Within transition-state theory on HSE06-D3(BJ)//r²SCAN+rVV10, the reaction O-H* + Ru(tmm)(CO)3 → O-Ru(CO)3(tmm·H)* (Ru(tmm)(CO)3 = tricarbonyl(trimethylenemethane)ruthenium) at a full inhibitor layer of (dimethylamino)trimethylsilane (bound by SiMe3(NMe2) + H* → SiC3H9* + C2H7N; 2.8 per nm²) on Cu₂O(100) with bridging OH at an areal density of 5.6/nm², standing in for copper's native oxide (1.43 nm² cell, gas at 10 Pa) (remark: not checked against measurements; from a constrained structure, not a true saddle; the final products' energy is unknown; with estimated vibrations) is found to have a log10 of the net rate per site in s⁻¹, ignoring competing reactions (150 °C) of -46.7, a log10 of the net rate per site in s⁻¹, ignoring competing reactions (250 °C) of -37.9 and a log10 of the net rate per site in s⁻¹, ignoring competing reactions (350 °C) of -31.9. An In atom (neighbours O at 2.06, 2.16, 2.16, 2.20 and 2.21 Å; nearest metal Zn at 2.99 Å; 4.58 Å from the defect) at an O vacancy (charge +1; the missing O was bonded to 2 In and 2 Zn; nearest metals Zn at 2.0 Å, In at 2.0 Å, In at 2.4 Å, Zn at 2.8 Å and In at 3.4 Å) in amorphous In-Ga-Zn oxide (In:Ga:Zn = 2:1:3) was studied in LAK on r²SCAN geometries (remark: not checked against measurements; a learned potential made the glass; it may ionize in a larger cell; the isotropic part lacks core polarization; this form is never the stable one in HSE06), where its isotropic ¹¹⁵In hyperfine coupling equals 59.0 MHz, its principal ¹¹⁵In hyperfine value (smallest in size) equals 58.1 MHz, its principal ¹¹⁵In hyperfine value (middle in size) equals 58.6 MHz and its principal ¹¹⁵In hyperfine value (largest in size) equals 60.4 MHz. An O atom (neighbours Ga at 1.89 Å (which has 4 O), Zn at 1.89 Å (3 O), Zn at 2.08 Å (4 O), In at 2.28 Å (5 O); 2.64 Å from the defect) at an O vacancy holding one H (charge +1; as H on metal; the missing O was bonded to 2 In and 1 Zn; nearest metals In at 2.1 Å, In at 2.1 Å, Zn at 2.7 Å, Zn at 3.6 Å and Zn at 3.6 Å) in a-InGaZnO₄ (low density, 5.53 g/cc) was studied in LAK ΔSCF on r²SCAN geometries (remark: not checked against measurements; a learned potential made the glass; without the cell's charged background, about 0.2 eV higher per unit of positive charge), where its core-level O 1s binding-energy shift (relative to its element's mean in the defect-free film) equals 0.63 eV. the gas-phase reaction Ru(EtCp)(dmpd) + HF → Ru(dmpd)F + EtCpH (dmpd: 2,4-dimethylpentadienyl) was studied in ωB97M(2)//PBE0-D3(BJ) (remark: not checked against measurements; the saddle lies below the separated products; the barrier from the reactants' complex may be much higher), where its activation enthalpy at 298 K (one step, from separated reactants) equals 148.9 kJ/mol. Within r²SCAN+rVV10, rock salt GaN with Sc on 8.33% of the cation sites (stress-free, one quasi-random Ga44Sc4N48 cell) is found to have an effective coordination number of Ga of 6.0, a mean bond length of Ga of 2.110 Å, an effective coordination number of Sc of 6.0, a mean bond length of Sc of 2.187 Å, an effective coordination number of N of 6.0 and a mean bond length of N of 2.116 Å. Within r²SCAN-D4//ωB97X-D3(BJ), the gas-phase dissociative electron attachment e⁻ + triaz → (CH3)2CHNN + NiPr⁻ (parent molecule: the neutral radical of the 1,3-diisopropyltriazenido ligand) (remark: not checked against measurements) is found to have a thermochemical threshold energy at 0 K of 1.49 eV. Fᵢ-P_Si in low quartz (silica) (charge +1, spin 1/2, about C1 symmetry, nucleus: F with 1 Si at 1.64 Å, part of the defect, 3.49 Å from the atom with the most spin) was studied in DFT-HSE06 (remark: HSE06, which gave the structure, may spread the hole too far; in a test radical the isotropic part was over 25% off the all-electron value), where its principal ¹⁹F hyperfine value (smallest in size) equals -15.2 MHz, its principal ¹⁹F hyperfine value (middle in size) equals -18.5 MHz, its principal ¹⁹F hyperfine value (largest in size) equals 24.7 MHz and its core-polarization part of the isotropic ¹⁹F hyperfine coupling equals -9.41 MHz. Within optB86b-vdW, a stack of MoSe2, MoSe2 and WSe2 (bottom to top) in AbA BcB AbA stacking (sites lettered from the bottom, anions in capitals, strained to a common lattice) (remark: not checked against measurements) is found to have a lattice constant of 3.293 Å, an interlayer binding energy (per interface) of 24.95 meV/Å², an electrostatic potential step (vacuum above minus below) of 39.1 mV and an out-of-plane 2D polarization (positive upward) of 0.346 pC/m. The reaction N-H* + Si3H8 → N-SiH(SiH3)2* + H2 on a-Si₃N₄ slab terminated by NH₂ (4.3 nm⁻²) and NH (4.3 nm⁻²) (1.16 nm² cell, gas at 10 Pa) was studied in transition-state theory on r²SCAN+rVV10 (remark: this method missed its lab check on sticking probabilities; a higher saddle may lie on the way; a lower path may exist; its edge-sharing tetrahedra may be unusually reactive; one patch of a glass that a learned potential made; the slab has a lower form; with estimated vibrations), where its log10 of the net rate per site in s⁻¹, ignoring competing reactions (150 °C) equals -11.4, its log10 of the net rate per site in s⁻¹, ignoring competing reactions (250 °C) equals -9.6, its log10 of the net rate per site in s⁻¹, ignoring competing reactions (350 °C) equals -8.3 and its log10 of the net rate per site in s⁻¹, ignoring competing reactions (450 °C) equals -7.4. Within transition-state theory on optB88-vdW//r²SCAN+rVV10, pentakis(dimethylamido)tantalum adsorbed on bare Ru(0001) surface (1.01 nm² cell) (remark: not checked against measurements) is found to have a Arrhenius activation energy of molecular desorption (250 °C) of 1.63 eV, a log10 of the rate constant of molecular desorption in s⁻¹ (150 °C) of 3.8, a log10 of the rate constant of molecular desorption in s⁻¹ (250 °C) of 7.5, a log10 of the rate constant of molecular desorption in s⁻¹ (350 °C) of 10.0 and a log10 of the rate constant of molecular desorption in s⁻¹ (450 °C) of 11.8. The P_Se defect in cadmoselite (cadmium selenide) was studied in DD-RSH-CAM (remark: a lower state may be missing; a further charge may be stable; this method missed its lab check), where its lowest stable charge equals -1 e. The Sb_Al defect in zinc-blende aluminum phosphide (charge +2, no free-carrier scattering, 1e20 defects/cm³) was studied in r²SCAN + T-matrix and Boltzmann transport (remark: this method missed its lab check on dopants that give free carriers; the defect's scattering is probably a little low), where its mean phonon-defect scattering rate (1 THz) equals 0.53 ns⁻¹, its mean phonon-defect scattering rate (1.5 THz) equals 4.0 ns⁻¹, its mean phonon-defect scattering rate (2 THz) equals 25 ns⁻¹, its mean phonon-defect scattering rate (3 THz) equals 230 ns⁻¹, its mean phonon-defect scattering rate (4 THz) equals 96 ns⁻¹ and its mean phonon-defect scattering rate (6 THz) equals 64 ns⁻¹. surface decomposition of SiHI₃* to SiHI₂* + I* on the Si termination of TaSi₂(101̄2) was studied in r²SCAN+rVV10//rev-vdW-DF2 (remark: not checked against measurements; the surface itself rearranges), where its reaction energy (each species adsorbed separately) equals -1.58 eV. Within DFT (LDA), wurtzite GaN with 8.33% Lu on the cation sublattice (stress-free, one quasi-random Ga44Lu4N48 cell, single domain) (remark: not checked against measurements) is found to have a piezoelectric constant e33 of 1.05 C/m², a piezoelectric constant e31 of -0.50 C/m², a piezoelectric constant e15 of -0.31 C/m² and a piezoelectric constant e31,f of a clamped film of -0.84 C/m². tetragonal ZrO₂ in P42/nmc with Sn at 3.12% of the cation sites and uncompensated O vacancies at 1.56% of the O sites (stress-free, one quasi-random Zr31SnO63 cell) was studied in DFT-r2SCAN (remark: the same calculation in r2SCAN+rVV10 missed its lab check), where its energy relative to the polar Pca21 phase equals 21.6 meV per formula unit. The Cl_F defect in alpha-aluminum fluoride (space group R3̄c, #167) was studied in DD-RSH-CAM (remark: a further charge may be stable), where its lowest stable charge equals 0.00 e.